DFT results

When a mercury atom occupying an indium lattice site (site 2 of 4) in In₄Ga₂AsSb₅ (P3m1, trigonal) (1-in-12 replacement) is calculated with HSE06 hybrid DFT (remark: doubtful), the net spin magnetization integrated over the cell is 0.000 μB and the largest local magnetic moment (spin contribution) is 0.000 μB.

When a sheet of Sb2STe2 (P2/m) (2 layers) is calculated with SG4, the ionisation energy is 4.89 eV.

We ran HSE06+D3(BJ) on Sn₄GeSe₁₀ (P3̄m1, trigonal) and found that its calculated largest gap near E_F is 0.754 eV and its calculated HOMO-LUMO energy gap ΔE_HL is 0.754 eV.

When a neutral Ca vacancy in CaZnSi2N4 (I-4) (40-atom cell) is calculated with HISS, the calculated largest gap near E_F is 3.629 eV, the calculated HOMO-LUMO energy gap ΔE_HL is 0.000 eV, the net spin magnetization integrated over the cell is 2 μB and the largest local magnetic moment (spin contribution) is 0.284 μB.

When the (100) surface of ScIn3GaN5 (Imm2) (3.4 Å film) is calculated with r2SCAN meta-GGA (remark: doubtful: the cells may differ in a second way, such as a distortion that only some of them made, so their differences needn't come from the stated change), the calculated electronic band gap is 1.23 eV.

We ran r2SCAN meta-GGA on a neutral nickel vacancy (site 2 of 4) in MgY₃Ni₈ (Cm, monoclinic) (periodic cell with 36 atoms) and found that its average nearest-neighbor outward relaxation at the defect site is 0.032 Å and its maximum displacement of a host atom from its unrelaxed position is 0.069 Å.

We ran DFT (PBEsol) on MnGe₂ (I4/mcm, tetragonal) and found that its lattice constant a is 5.852 Å and its unit-cell edge length c is 4.938 Å.

We ran HSE06 hybrid DFT on CdGa2SiAs4 (I-42m) and found that its formation energy per atom is -0.33 eV per atom.

When RbCu₂I₃ (Pnma, orthorhombic) is calculated with HSE06 hybrid DFT, the calculated lowest direct bandgap is 3.412 eV.

We ran HISS on a Ru₃Ir(101̄0) slab (P6₃/mmc, hexagonal) (d_slab = 9.3 Å) and found that its WF is 5.10 eV.

When an iron atom occupying a magnesium lattice site (4-fold site) in low-pressure magnesium boronitride (1-in-18 replacement) is calculated with DFT (PBEsol), the net spin magnetization integrated over the cell is 4.062 μB and the largest local magnetic moment (spin contribution) is 3.256 μB.

We ran r2SCAN meta-GGA on the (110) face of ZnMoO₄ (zinc molybdenum oxide) (P2/c, monoclinic) (d_slab = 7.2 Å) and found that its surface energy γ is 0.67 J/m^2.

We ran DFT-LDA on a neutral N interstitial in La2Ag2SiSn (P3m1) (24-atom cell, from the pure elements) (remark: doubtful: it includes the strain energy of another functional's geometry) and found that its formation energy E_f is -1.53 eV.

We ran DFT (PBEsol) on a V₉Ir(100) slab (C2/m, monoclinic) (d_slab = 12.0 Å) and found that its electronic density of states near the Fermi level (within about 0.2 eV) is 1.326 states/eV per atom.

When a tantalum atom occupying a niobium lattice site in Nb₄NiAs (P4/mcc, tetragonal) (1-in-16 replacement) is calculated with r2SCAN+rVV10, the substitution energy E_sub is 0.03 eV.

We ran HSE06 hybrid DFT on a CaMgIn(101̄0) slab (P6̄2m, hexagonal) (d_slab = 20.7 Å) (remark: doubtful: it includes the strain energy of another functional's geometry) and found that its surface energy γ is 0.87 J/m^2.

When Ta2MoFe (Fm-3m) is calculated with DFT (PBEsol) (remark: doubtful), the mean carrier speed at the Fermi energy is 3.214 10⁵ m/s.

When Ga substituting for Al in MgAlNO (Pca21) (12.5% Ga) is calculated with r2SCAN meta-GGA, the calculated largest gap near E_F is 3.455 eV and the calculated HOMO-LUMO energy gap ΔE_HL is 3.455 eV.

We ran DFT (PBEsol) on a Ca₂SnS₄(100) slab (Pbam, orthorhombic) (d_slab = 10.6 Å) and found that its ionisation energy is 5.41 eV.

We ran HSE12s on Nb7Ru (I4/mmm) and found that its calculated electronic band gap is 0.00 eV.

We ran WC on a silver atom occupying a tin lattice site (site 1 of 2) in BaSrSn₂Se₄ (P2/m, monoclinic) (1-in-8 replacement) (remark: doubtful: it includes the strain energy of another functional's geometry) and found that its substitution energy E_sub is 1.67 eV.

When a neutral nickel-on-copper antisite defect (next to 12 Cu, 1 La and 1 Ni) in LaNiCu₁₁ (P1̄, triclinic) (pure-element reservoirs, 26-atom supercell) is calculated with r2SCAN meta-GGA, the formation energy E_f is 0.08 eV.

We ran DFT (PBEsol) on a WTiSiC₃(112̄0) slab (P3m1, trigonal) (d_slab = 7.9 Å) and found that its electronic density of states near the Fermi level (within about 0.2 eV) is 0.336 states/eV per atom.

We ran r2SCAN+SOC on a neutral yttrium-on-zinc antisite defect in LaYRu₂Zn (Imm2, orthorhombic) (periodic cell with 30 atoms) and found that its electronic density of states near the Fermi level (within about 0.4 eV) is 0.696 states/eV per atom.

We ran DFT (PBEsol) on a rhenium atom occupying a niobium lattice site in NbS (niobium(II) sulfide) (P3m1, trigonal) (1-in-18 replacement) and found that its electronic density of states near the Fermi level (within about 0.4 eV) is 0.581 states/eV per atom.

When Nb substituting for Ti in NiAs-type TiSe (P63/mmc) (1 in 18) is calculated with r2SCAN meta-GGA, the substitution energy E_sub is 0.98 eV.

We ran vdW-DF2 on a lead atom occupying a scandium lattice site (3-fold site) in Sc₂Ge₃S₃Te₃ (R3m, rhombohedral) (1-in-6 replacement) (remark: doubtful: it includes the strain energy of another functional's geometry) and found that its substitution energy E_sub is 2.24 eV.

We ran r2SCAN meta-GGA on In5Al2As4Sb3 (Cm) and found that its lattice constant a is 31.27 Å, its unit-cell edge length b is 4.371 Å and its unit-cell edge length c is 6.162 Å.

We ran PET-OMAD-S (machine-learned potential) on Pt8AgPd3Ge4 (Cm) and found that its bulk modulus B is 184 GPa.

We ran HSE06 hybrid DFT on Mg₈Sn₂Se₅STe₄ (Pm, monoclinic) and found that its strong-absorption edge at α = 10 × 10⁴ cm⁻¹ is 2.318 eV, its R at 589 nm is 33.41 %, its refractive index n (λ = 589 nm) is 3.735, its optical constant k at λ = 589 nm is 0.114, its refractive index n (λ = 193 nm) is 2.030 and its optical constant k at λ = 193 nm is 2.158.

When a tungsten atom occupying a zirconium lattice site in ZrTiSe₄ (P2/m, monoclinic) (1-in-4 replacement) is calculated with rev-vdW-DF2, the electronic density of states near the Fermi level (within about 0.4 eV) is 0.435 states/eV per atom.

We ran DFT (PBEsol) on BaLa₅Sb₆ (C2/m, monoclinic) (remark: without LO-TO splitting) and found that its highest-frequency Γ mode without LO–TO splitting is 147 cm^-1.